DFT results

## PtSnZn(1 1 0) surface [F-43m, No. 216]
DFT-r2SCAN results
surface energy per unit area: 1.0 J m⁻²

## thorium nitride iodide (ThNI) [R-3m, No. 166]
DFT-HSE06 results
calculated electronic band gap: 2.8 eV

## BaLi2Te2 [Pnma, No. 62]
DFT-r2SCAN results
G: 18 GPa
E: 44 GPa

## CoFe6Ge [R3m, No. 160]
DFT-r2SCAN results
maximum local magnetic moment: 2.86 μ_B
saturation magnetization: 2.13 T
abs((N_↑ − N_↓)/(N_↑ + N_↓)) at EF: 39 %
E(lowest non-FM order) − E(FM): 45 meV per magnetic atom

## O32Rb2Ta15 [R-3, No. 148]
DFT-r2SCAN results
average volume per atom: 13 Å³/atom

## scheelite-type hafnium germanate
DFT-HSE06 results
E_form: -2.7 eV per atom

## CN4Si2 [Aea2, No. 41]
r²SCAN+rVV10 results
E_form: -0.8 eV per atom

## Al8In8MgO32Zn7(0 0 1) surface [Fmm2, No. 42]
DFT-r2SCAN results
surface energy per unit area: 1.4 J m⁻²

## OsSb [P63/mmc]
DFT-r2SCAN results
E_form: 0.3 eV per atom

## ZrNbCo4 [F-43m]
DFT-r2SCAN results
E_form: -0.1 eV per atom

## MgZnS2 [Pna21]
G0W0 from r²SCAN (with r²SCAN's spin-orbit coupling added) results
calculated minimum direct band gap (G0W0+SOC): 4.62 eV
calculated direct QP gap minus fundamental QP gap (G_0W_0, SOC included): 0.00 eV

## Cr2O12V3 [Pbcn, No. 60]
DFT-r2SCAN results
magnetic moment per atom: 0.2 μ_B/atom

## GeNTi2 [P63/mmc, No. 194]
DFT-r2SCAN results
elongation of the Wulff shape: 1.49
flatness of the Wulff polyhedron: 1
fractional area of the dominant set of symmetry-equivalent faces on the Wulff polyhedron: 50 %
weighted surface energy γ̄ (Wulff shape): 1.71 J m⁻²
energy of formation for a particle 5 nanometres in size: -1.121 eV per atom
Wulff shape sphericity Ψ: 0.93

## LaPtSr [Pnma, No. 62]
DFT-r2SCAN results
E_form: -0.8 eV per atom

## Rb2Te2Zn [Ibam, No. 72]
DFT-r2SCAN results
average volume per atom: 39 Å³/atom

## Cr5Rh [P4/mmm]
DFT-r2SCAN results
calculated density: 7.59 g/cm3
decomposition energy ΔEd (compound minus competing phases): 79 meV per atom
energy of cohesion: 3.78 eV per atom
N(EF): 0.69 per eV per atom

## m-zirconium dioxide, gap: HSE06, wavelength: 589, thickness: 500
r²SCAN with independent particles and HSE06's gap, at long wavelengths results
index of refraction n(λ → ∞) at the independent-particle level: 2.12
static birefringence Δn (IPA): 0.081
experiment: refractive index 2.18 (baddeleyite, at 589 nm, mean over polarisations), size of the birefringence 0.07 (baddeleyite, greatest minus least index)

## PbMgF6 [R-3], (01-12) surface
r²SCAN+rVV10 results
surface energy per unit area: 0.6 J m⁻²

## BFe6Ga2(3 1 1) surface [Fm-3m, No. 225]
DFT-r2SCAN results
WF: 4.5 eV

## YMn7O12 [Im-3], (211) surface
DFT-r2SCAN results
surface energy per unit area: 1.2 J m⁻²

## ilmenite-type ZnTiO3 [R-3], interstitial Li
the study of a defect (r²SCAN, against HSE06's band edges) results
energy of formation of the defect with the Fermi energy at the gap centre, in the growth limit that favours it: 0.15 eV
E_f(Li_i) at EF = E_VBM + Eg/2 with μ_Li at its elemental value: -1.92 eV

## Mg2SnS4 [Pnma]
DFT-HSE06 results
calculated electronic band gap: 3.2 eV
experiment: band gap 2.05 eV (orthorhombic, approximate)

## Ba2HfO6Ti [Fm-3m, No. 225]
r²SCAN+rVV10, harmonic results
lowest zone-center optical phonon frequency from r2SCAN (imaginary modes shown as negative): 126 cm^-1
max. phonon frequency at q = 0 (r2SCAN, without NAC): 797 cm^-1
min. cell-doubling phonon freq. (r2SCAN, imaginary as negative): 93 cm^-1
largest-magnitude imaginary frequency in the r2SCAN phonon spectrum (shown as negative, 0 if none): 0 cm^-1
phonon cutoff frequency from r2SCAN: 797 cm^-1
phonon DOS centroid (r2SCAN): 301 cm^-1

## AsPSnZn [I212121, No. 24], C_i center
the study of a defect (r²SCAN, against HSE06's band edges) results
energy of formation of the defect with the Fermi energy at the gap centre, in the growth limit that favours it: 4.38 eV
ΔEf of the interstitial (EF at mid-gap, μ of the pure element): 4.38 eV